## CSb$_2$Ti$_6$ (P$\bar{6}$2m, No. 189), C-site Cl, site fraction 1/6
r2SCAN+D3(BJ) results
substitution energy: 0.84 eV

## O$_3$Sr$_2$Zn (Pnma, No. 62), O-site P (site 1 of 3), site fraction 1/24
r²SCAN results
substitution energy: 4.97 eV

## MgCr4S8 (R-3m), Ti substituting for Cr (site 2 of 2), 1 in 8
mBEEF results
remark: doubtful: it includes the strain energy of another functional's geometry
substitution energy: -2.13 eV

## chalcopyrite copper indium telluride, Cu-site Ni, site fraction 1/10
r²SCAN results
substitution energy: 0.56 eV

## H$_6$LaNaOs (F$\bar{4}$3m, No. 216), Na-site Ca, site fraction 1/8
GGA-PBEsol results
substitution energy: -0.38 eV

## RuCo2Ni3Al6 (Pmm2), Cu substituting for Ni (next to 8 Al, 5 Ni and 1 Ru), 1 in 6
PET-OMat-S (machine-learned potential) results
substitution energy: 0.81 eV

## GdVO4 (I41/amd), Sr substituting for Gd, 1 in 6
r²SCAN results
substitution energy: 4.59 eV

## ZrSnS4 (Pmn21), Mo substituting for Sn, 1 in 4
HSE results
remark: doubtful: it includes the strain energy of another functional's geometry
substitution energy: -0.14 eV

## Ni2SiO4 (Fd-3m), Cd substituting for Ni, 1 in 8
r2SCAN+rVV10 results
remark: doubtful: it includes the strain energy of another functional's geometry
substitution energy: 0.70 eV

## CdMg$_2$Te$_3$ (Cc, No. 9), Te-site I (site 1 of 3), site fraction 1/18
HSE results
remark: doubtful: it includes the strain energy of another functional's geometry
substitution energy: 1.62 eV

## BGe$_3$V$_5$ (P6$_3$/mcm, No. 193), B-site Ga, site fraction 1/4
r²SCAN results
substitution energy: 2.01 eV

## CuCo2Ge2 (P2/c), Al substituting for Ge (9-fold site), 1 in 12
r²SCAN results
substitution energy: -0.54 eV

## orthorhombic Pt$_3$Si, Si-site Sn, site fraction 1/8
r²SCAN results
substitution energy: 1.44 eV

## AgCl (R3m), Se substituting for Cl (site 2 of 4), 1 in 16
r²SCAN results
substitution energy: 1.61 eV

## BiSb$_5$Se$_2$Te$_7$ (P3m1, No. 156), Se-site As (3-fold site), site fraction 1/6
r2SCAN+D3(BJ) results
remark: doubtful
substitution energy: 0.89 eV

## TaW2MoP4 (P-6m2), S substituting for P (next to 3 Ta and 3 W), 1 in 16
GGA-PBEsol results
substitution energy: 0.44 eV

## D019 GaMn$_3$, Ga-site vanadium, site fraction 1/6
MACE-MPA-0 (machine-learned potential) results
remark: not the ground state
substitution energy: 0.31 eV

## rhombohedral bismuth (R$\bar{3}$m, No. 166), substitutional K atom, site fraction 1/32
GGA-PBEsol results
substitution energy: 0.14 eV

## Ti2C (R-3m), N substituting for C, 1 in 12
r²SCAN results
substitution energy: -1.87 eV

## Mo$_2$Se$_2$Te$_4$W (P$\bar{6}$m2, No. 187), W-site vanadium, site fraction 1/4
MACE-MPA-0 (machine-learned potential) results
remark: doubtful: it includes the strain energy of another functional's geometry
substitution energy: -0.34 eV

## AuCaIn$_2$ (Cmcm, No. 63), Ca-site Sr, site fraction 1/8
r²SCAN results
substitution energy: 0.04 eV

## tetragonal BaO2 (I4/mmm), Si substituting for O, 1 in 16
optB88-vdW results
remark: doubtful: it includes the strain energy of another functional's geometry
substitution energy: 4.48 eV

## C$_5$Si$_3$TaTi (P3m1, No. 156), C-site N (site 2 of 5), site fraction 1/20
PET-MAD-S 1.6 (machine-learned potential) results
substitution energy: -1.01 eV

## Cs2Zn3S4 (Ibam), Ga substituting for Zn (site 2 of 2), 1 in 12
PET-OMat-S+D3(BJ) (machine-learned potential) results
substitution energy: 0.52 eV

## thortveitite-type Sc2Ge2O7 (C2/m), Se substituting for Ge, 1 in 8
HSE results
substitution energy: 4.90 eV

## stannite Cu$_2$SiTe$_4$Zn (I$\bar{4}$2m, No. 121), Zn-site Ru, site fraction 1/5
MACE-MPA-0+D3(BJ) (machine-learned potential) results
substitution energy: 1.66 eV

## TiAgZnIn (P4mm), Cd substituting for In, 1 in 8
r2SCAN+D3(BJ)-ATM results
substitution energy: 0.16 eV

## silver gallium telluride (AgGaTe$_2$) (P$\bar{4}$m2, No. 115), Ag-site Pb, site fraction 1/8
GGA-PBEsol results
substitution energy: 0.82 eV

## SrAu4CuGa2 (R-3m), Cd substituting for Cu, 1 in 4
GGA-PBEsol results
substitution energy: 0.04 eV

## HgAl2S4 (I-4), Si substituting for Al (site 1 of 2), 1 in 10
HSE results
substitution energy: 2.86 eV

## Au5Ag (P4/mmm), Cu substituting for Ag, 1 in 4
HSE results
substitution energy: 0.12 eV

## AlNi$_4$ (C2/m, No. 12), Al-site Sn, site fraction 1/6
r²SCAN results
substitution energy: 1.27 eV